Cu2O(100) model of the Cu native oxide, with 5.6 bridging OH sites per nm², bis(tert-butylimido)bis(dimethylamido)molybdenum adsorbed, 1.43 nm² supercell by transition-state theory on HSE06-D3(BJ)//r2SCAN+rVV10 (remark: not checked against measurements) => E_a(molecular desorption, 250 °C) in the Arrhenius rate law 1.36 eV, lg(k_des/s⁻¹), molecular desorption, T = 150 °C 4.6, lg(k_des/s⁻¹), molecular desorption, T = 250 °C 7.8, lg(k_des/s⁻¹), molecular desorption, T = 350 °C 9.9, lg(k_des/s⁻¹), molecular desorption, T = 450 °C 11.4
bcc Mo(001) / Al-terminated CsCl-type RuAl(001) junction, listed bottom to top, strain ≤ 2.8%, close-packed rows parallel by PBEsol + Landauer transport (remark: the same calculation in r2SCAN missed its lab check on sharp joins of pure metals; an idealized interface) => RA product 3.06 fΩ m², average reflection probability R 80.3 %, Landauer G/A 0.2626 ×10¹⁵ S/m²
monoclinic HfO2 [P21/c], Rh on Hf's site, net spin 1 μB at charge -2 and 0 μB at charge -3, in a metastable form at charge -3 by DD-r2SCAN (remark: a lower electronic state was found; one vibration describes it poorly; such barriers missed their lab check, and real ones can be far lower) => classical thermal barrier for electron capture from the 1D configuration-coordinate model, starting charge state -2 0.13 eV, Marcus barrier for electron capture in charge state -2 0.08 eV
AlH(Me-amd) adsorbed on Al-terminated θ-CuAl2(001), Me-amd: N,N'-dimethylacetamidinate by RPBE//rev-vdW-DF2 (remark: the same calculation in rev-vdW-DF2 missed its lab check) => formation energy (reference phases: Al(s), CH4(g), NH3(g), H2(g)) 4.53 eV